1. CsHg₂GaSe₄, (001)-oriented film, slab thickness of about 9 Å, surface indexed in the ordered cell: vdW-DF3-opt2 ionization energy 5.72 eV
2. HfVO₄ (P2₁/c, #14): HISS highest spin magnetic moment among all atomic sites 0.848 μB
3. (110)-oriented IrCo₂Al surface (P4/mmm, #123), 9.2-Å-thick slab: r2SCAN density of states within about 0.2 eV of the Fermi energy 0.571 states/eV per atom, spin polarisation near the Fermi level -41.29 %, highest spin magnetic moment among all atomic sites 1.834 μB
4. Hf₂TiNbSi₈ (C222, #21), neutral Hf-on-Si antisite (next to 3 Hf, 1 Nb, 9 Si and 1 Ti), 36 atoms/cell: r2SCAN density of states within about 0.4 eV of the Fermi energy 0.321 states/eV per atom
5. Pt5PdTe12 (C2/m): r2SCAN density of states within about 0.4 eV of the Fermi energy 0.339 states/eV per atom
6. rock salt plutonium monobismuthide, La substitutional on Pu, 1 out of 16: PBEsol substitutional energy -1.12 eV
7. WMo2Cr (P4mm): LDA density of states within about 0.4 eV of the Fermi energy 0.706 states/eV per atom
8. Ta₃V₂C₅ (C2/m, #12), B substitutional on C (next to 3 Ta and 3 V), 1 out of 15: PBEsol density of states within about 0.4 eV of the Fermi energy 0.391 states/eV per atom
9. (001)-oriented Ti₅NbRu₆ surface (Immm, #71), 19.5-Å-thick slab: HSE06 (remark: doubtful: it includes the strain energy of another functional's geometry) γ_surf 2.81 J m-2
10. ordered Ba₀.₅Sr₁.₅Cu (C2/m, #12): r2SCAN density of states within about 0.4 eV of the Fermi energy 0.855 states/eV per atom
11. NaAgCl₆ (P1̄, #2), neutral Na self-interstitial, 32 atoms/cell: LDA calculated largest energy gap near the Fermi level 1.321 eV, calculated occupied-unoccupied gap 0.000 eV
12. AgF (P63/mmc), neutral F vacancy, 36-atom cell, F-rich: r2SCAN+D4 formation energy E_f 2.84 eV
13. MgLaCuGa (F-43m), neutral Ga vacancy, 32-atom cell, from the pure elements: PBEsol (remark: doubtful) formation energy E_f 1.12 eV
14. NbCo₂Te₃ (P2₁/m, #11): HSEsol (remark: doubtful: differences from other cells or methods may come from unequal k-meshes, smearings or other settings) spin polarisation near the Fermi level -17.92 %
15. NdRu2CP (Cmcm): PBEsol ΔH_f -0.68 eV/atom
16. ordered Ga₀.₅Al₀.₅Te₀.₅S₀.₅ (P3m1, #156), Sb substitutional on Te, 1 out of 9: rVV10 substitutional energy 1.12 eV